{"formula": "the aqueous cleavage of the Hf-O bond of Hf(OH)3-OAl(OH)2(H2O) (a cluster model of doped or mixed HfO2) by HF with H3O⁺", "case": "3 further explicit waters, etchant at 1 mol/L, its parts already together, a path on which the metal first binds the new group", "xc": "PBE0-D3(BJ)/SMD//B3LYP-D4", "remark": "this method missed its lab check; includes the metal's uptake of water; the metal may hold too few waters; forms with a further bridge, which can be much lower, were left out", "ΔG of the reactant complex vs. separated reactants (25 °C) [kJ mol⁻¹]": -94.1, "ΔG_TS1 relative to the sum of the isolated reactants (Hf–F bond making, T = 25 °C) [kJ mol⁻¹]": -49.6, "relative Gibbs energy ΔG of the intermediate (bond uncleaved, incoming non-water group bound to the metal, 25 °C, separated reactants as zero) [kJ mol⁻¹]": -132.0, "ΔG of TS2 vs. separated reactants (Hf–O cleavage, 25 °C) [kJ mol⁻¹]": -91.9, "ΔGPC relative to isolated reactants (T = 25 °C) [kJ mol⁻¹]": -125.7}
{"formula": "amorphous indium gallium zinc oxide with an atomic ratio of In:Ga:Zn = 1:3:2", "case": "In atom (bonded to 5 O; 2.71 Å from the defect) at an O vacancy holding one H (charge +1; as H on metal; the missing O was bonded to 1 In and 2 Ga; nearest metals Ga at 1.9 Å, Ga at 1.9 Å, In at 2.7 Å, Zn at 3.4 Å and In at 3.5 Å)", "xc": "r2SCAN", "remark": "such values missed their lab check, which had only other elements; a learned potential made the glass", "indium-115 quadrupolar coupling C_Q [MHz]": 422, "EFG asymmetry parameter η": 0.20}
{"formula": "CHCCCH on Ru(10-15)", "xc": "rev-vdW-DF2", "shortest interfacial C–Ru bond, adsorbate C to surface Ru [angstrom]": 2.07, "largest C-H bond length inside the adsorbate [angstrom]": 1.11, "longest C-C bond length in the adsorbate [angstrom]": 1.43}
{"formula": "Mo(110) (clean surface)", "case": "reaction InCp → In* + C5H5* (InCp = (cyclopentadienyl)indium), 1.12 nm² supercell", "xc": "optB88-vdW//r²SCAN+rVV10", "remark": "not checked against measurements", "energy change of reaction from isolated reactants to adsorbed products [eV]": -3.40}
{"formula": "gas-phase dissociative ionization e⁻ + MoCl3(OEt) → MoCl2(OEt) + Cl⁺ + 2 e⁻", "xc": "B2GP-PLYP-D3(BJ)//ωB97X-D3(BJ)", "remark": "not checked against measurements", "thermodynamic threshold energy at 0 K [eV]": 16.35}
{"formula": "ZnInGaO4", "sg": "R3m", "case": "Ta on Ga's site, ordered model, charge +2, no free-carrier scattering, averaged over directions", "xc": "HSE06 (partly with r²SCAN force constants) + T-matrix and Boltzmann transport", "remark": "the same calculation in r2SCAN missed its lab check on dopants that give free carriers; the defect's scattering is probably a little low; the real, disordered material conducts heat much less well", "lattice thermal conductivity κL (300 K, 1e17 defects/cm³) [W/m·K]": 25.4, "kL (300 K, defect conc. 1e18 cm⁻³) [W/m·K]": 25.3, "κL at 300 K with 1 × 10¹⁹ defects/cm³ [W/m·K]": 24.7, "lattice contribution to the thermal conductivity at 300 K with 1 × 10²⁰ defects per cm³ [W/m·K]": 20.4, "κL at 300 K with 1 × 10²¹ defects/cm³ [W/m·K]": 11.2}
{"formula": "alpha-quartz silica", "case": "O vacancy (V_O), spin-1/2 center with charge -1 and roughly C1 symmetry", "xc": "HSE06", "remark": "a lower, rearranged state exists", "spin population summed over all O atoms [electrons]": 0.31, "spin population summed over all Si atoms [electrons]": 0.69}
{"formula": "ZrN (zirconium nitride)", "sg": "#225", "case": "cleavage fracture on (100) planes, zirconium and nitrogen in the top layer of each fracture surface, split between planes spaced 2.29 Å apart", "xc": "RPBE on rescaled r²SCAN geometries", "remark": "not checked against measurements", "relaxed work of separation W_sep in the 1×1 surface cell (both surfaces combined) [J/m²]": 2.41, "rigid W_sep (both faces together, unrelaxed) [J/m²]": 2.88, "ideal cleavage strength (rigid separation, estimated at the opening where the r2SCAN stress peaks) [GPa]": 25.2}
{"formula": "I on N's site in free-standing monolayer h-BN", "xc": "HSE06", "remark": "not checked against measurements", "formation energy when neutral (from solid I and N2 gas) [eV]": 5.96}
{"formula": "an isolated pair of neutral Cl and Mn atoms", "case": "lowest electronic state found", "xc": "scalar-relativistic r²SCAN", "highest occupied one-electron energy level at an internuclear separation of 1.8 Å [eV]": -4.20, "highest occupied one-electron energy level at an internuclear separation of 2 Å [eV]": -4.72}
{"formula": "removal of one neutral bromine atom from TaO2Br⁺ in vacuum to leave TaO2⁺", "xc": "ωB97M-V//ωB97X-D3(BJ)", "remark": "not checked against measurements", "ΔE_diss(0 K) [eV]": 2.10}
{"formula": "*SiClN(CH3)2 → *SiN(CH3)2 + *Cl on the Ni/Si-terminated NiSi(111) facet", "xc": "r²SCAN+rVV10//rev-vdW-DF2", "remark": "not checked against measurements; the surface itself rearranges", "ΔE_rxn (species adsorbed separately) [eV]": -0.46}